When Hf0.5Zr0.5O2 (polar orthorhombic Pca2₁) doped with Zn on 3.12% of the cation sublattice and charge-balanced by vacancies on 1.56% of O sites ((111) film at -2% biaxial strain, one quasi-random Zr16Hf15ZnO63 cell, uniform polarization reversal with the polar and spacer layers swapping roles) is calculated with PBEsol (remark: not checked against measurements), the energy barrier for polarization reversal is 44.7 meV per formula unit, the reaction energy of polarization switching, E_final − E_initial, without dopant rearrangement is 26.1 meV per formula unit and the ½ΔP on switching, c-axis component is 54.0 μC/cm2.
We ran rev-vdW-DF2 on the dissociation step O2(a) → 2 O(a) over Ir(211) with an acac surface density of 1.6 nm⁻² (1.82 nm² cell, acac: acetylacetonate) (remark: this method missed its lab check on clean surfaces' barriers; the layer has a lower arrangement that the search missed; the search may have missed a lower arrangement of the layer; no saddle was found on the path) and found that its peak energy of the proposed pathway relative to the adsorbed products at infinite separation is 2.65 eV and its E_max(proposed path) − E(gas-phase reactant) is -2.48 eV.
We ran r2SCAN+rVV10 on the etch step (*Si)SiH3 + *Si-H → *Si-*Si + SiH4(g) (SiH4 leaving, with a neighbour's H; once the site has reacted with 2 H2) on Si(110), with one H on each top Si atom (1.25 nm² cell) (remark: the saddle covers only part of the step) and found that its change in the slab's outward dipole per simulation cell on going from the unreacted surface to the saddle point is 0.42 e Å and its transition-state Hirshfeld charge of the reacting hydrogen atom is -0.06 e.
We ran optB86b-vdW on r2SCAN geometries on vacancy-mediated manganese diffusion in TiAl3 [I4/mmm] (starting from Mn on Al's site and a vacancy of Al, whose lowest pair has Mn moved to Ti's site, rich limits set by the pure elements or spontaneous vacancies, ignoring other compounds) (remark: the same calculation in r2SCAN missed its lab check; a lower, disordered structure isn't counted; an upper bound; diffusion in real samples may be far faster) and found that its activation energy of diffusion with equilibrium vacancies, Ti-rich is 2.59 eV and its activation energy of diffusion with equilibrium vacancies, Al-rich is 3.12 eV.
When the band of the bend of CH bonded to two C and Hf (mixed with the bend of OH bonded to two Hf; the 6th highest in wavenumber of 6 such; 7 modes per cell) at the reacting site after the step O-H* + HfCp2Cl2 → O-Hf(C5H5)2Cl* + HCl on hydroxylated m-HfO2(-111) surface (OH coverage: 2.3 nm⁻² terminal, 2.3 nm⁻² bridging) (1.3 nm² cell) is calculated with rev-vdW-DF2 (remark: such values missed their lab check in r2SCAN+rVV10; the product may have lower forms), the harmonic vibrational frequency (intensity-weighted average) is 797 1/cm.
When a Ga atom (bonded to 5 O; to 4 O without the defect; 2.51 Å from the defect) at interstitial H (charge +1; as a hydroxyl; nearest metals Ga at 2.5 Å, Ga at 2.5 Å, Zn at 2.9 Å, In at 3.0 Å and In at 3.9 Å) in amorphous In-Ga-Zn-O (In:Ga:Zn = 1:2:1) is calculated with r²SCAN (remark: not checked against measurements; a learned potential made the glass; without the cell's charged background, about 0.2 eV higher per unit of positive charge; with the core hole its sign may differ), the initial-state contribution to the Ga 1s binding energy shift from the average over Ga atoms in the defect-free film is 0.46 eV and the initial-state Ga 1s core-level shift (CLS) from the same atom's binding energy in the pristine structure is 0.24 eV.
We ran r2SCAN+rVV10//rev-vdW-DF2 on HfCp2Cl2 adsorbed on Si-terminated HfSi(210) (axes b < c < a) (remark: the same calculation in rev-vdW-DF2 missed its lab check) and found that its adsorption energy, with more negative values meaning stronger binding is -2.09 eV and its ΔEf [Hf(s), CH4(g), HCl(g), H2(g) reference] is 5.72 eV.
We ran HSE06 on an As vacancy near the interface of pseudomorphic In0.5Ga0.5P on GaAs(001) (7.7 Å into the GaAs from interface 1, at a site bonded to 4 Ga) (remark: one site in one model; one charge is only metastable; this method missed its lab check) and found that its +3/+1 trap level above the GaAs valence band edge is -0.07 eV, its (+3/+1) charge transition level below the CBM of GaAs is 1.32 eV, its +3/+1 trap level above the In0.5Ga0.5P valence band edge is 0.28 eV, its (+3/+1) charge transition level below the CBM of In0.5Ga0.5P is 1.47 eV, its +2/+1 trap level above the GaAs valence band edge is -0.23 eV and its (+2/+1) charge transition level below the CBM of GaAs is 1.48 eV.
We ran r2SCAN+rVV10 on a shorted capacitor of wurtzite Al0.67Sc0.33N (0001) on Ti-ended TiN(111) and under W(110) (8 cation planes thick, ordered alloy with zigzag chains of the rarer cation, rock-salt TiN and bcc W strained to fit the film, abrupt single-domain model, polarized toward the top interface, planes counted from the interface that the polarization points away from) (remark: not checked against measurements; the bottom electrode is strained by up to 5.6%) and found that its local cation–anion polar displacement normal to the interface at cation plane 7 is 0.53 angstrom and its local cation–anion polar displacement normal to the interface at cation plane 8 is 0.56 angstrom.
When the boron–boron complex (B_C–B_C) in 3C-SiC [F-43m] (3C polytype, charge +1, spin 1/2, about Cs symmetry, nucleus: Si with 3 C at 1.86 to 1.90 Å and 1 B at 2.14 Å, 2.14 Å from the atom with the most spin, mean of 2 alike) is calculated with r2SCAN on HSE06 geometries (remark: probably depends on the cell's size; the isotropic part lacks core polarization), the isotropic hyperfine interaction with the ²⁹Si nucleus is -4.69 MHz and the A_dip(²⁹Si) (A∥ = A_iso + 2A_dip) is -4.07 MHz.
We ran r2SCAN+rVV10 on a gain peak (mostly the O-H stretch of OH bonded to two Al) in the infrared difference spectrum (after less before, reacting groups only, field normal to the surface, 20 cm-1 line width) of the step O-H* + O-Hf(OH)3* → (O)2Hf(OH)2* + H2O (earlier: HfCl4 binds at O-H and loses Cl as HCl, then H2O replaces the grafted group's Cl with OH, releasing HCl (three times)) on hydroxyl-covered (0001) face of alpha-Al2O3 with 15.3 bridged OH groups/nm² (1.4 nm² cell) (remark: not checked against measurements; the product may have lower forms) and found that its IR intensity gain per cell, expressed as a single line of equal peak height is 8.4 km/mol.
When a rhodium substitutional on hafnium (Rh_Hf) in HfZrO4 [P21] (an ordered alloy) is calculated with G₀W₀@r2SCAN + r2SCAN relaxation energies (remark: less sure for a partly filled d or f shell; the host's gap may be too narrow; not converged with the cell's size; not checked against measurements), the (0/−1) charge transition level above the VBM is 2.08 eV, the (−1/−2) charge transition level above the VBM is 3.71 eV and the (−2/−3) charge transition level above the VBM is 4.24 eV.
We ran r²SCAN on Re on W's site in 2H-WSe2 [P63/mmc] (net spin 1 μB at charge 0 and 0 μB at charge -1) (remark: one charge would lose its carrier to a band; such energies were too low in their lab check) and found that its vertical emission energy for recombination of a valence band hole with the defect in charge state -1 is 1.03 eV.
We ran r2SCAN+rVV10 on a gain peak (mostly the symmetric C-H stretch of CH3 bonded to O) in the infrared difference spectrum (after less before, reacting groups only, field normal to the surface, 20 cm-1 line width) of the step O-H* + O-Hf(OMe)3* → (O)2Hf(OMe)2* + MeOH (earlier: Hf(OMe)4 monomer binds at O-H and loses OMe as MeOH) on amorphous SiO2 with 4.1 OH/nm² (1.5 nm² cell) (remark: not checked against measurements; one small patch, and a learned potential made the glass; the product may have lower forms) and found that its IR intensity gain per cell, expressed as a single line of equal peak height is 45 km/mol.
When the ligand transfer F* + AlH(CH3)2 → H* + AlF(CH3)2, which hands H to a top Ga atom (originally bonded to 5 F) on (01-12) GaF3 at the fivefold site (2.01 nm² cell) is calculated with HSE06-D3(BJ)//r2SCAN+rVV10 (remark: r2SCAN+rVV10 missed its lab check on barriers; a barrierless path may exist; a higher saddle may lie on the way; a lower path may exist; the saddle covers only a later part of the step; the saddle may be that of another motion), the reaction barrier with respect to the adsorbed reactant is 0.16 eV, the relative energy of the transition state, with the separated reactants as zero is -2.57 eV and the overall activation barrier including product desorption (maximum energy increase from any state to a subsequent one) is 2.29 eV.
We ran DD-RSH-CAM on a calcium substitutional on indium (Ca_In) in InAlP2 [P-4m2] (remark: this charge state isn't settled) and found that its distance between Ca and its nearest neighbor P in the 0 charge state is 2.70 angstrom, its displacement of Ca from the lattice site in charge state 0 is 0.20 angstrom, its distance between Ca and its nearest neighbor P in the -1 charge state is 2.68 angstrom and its displacement of Ca from the lattice site in charge state -1 is 0.01 angstrom.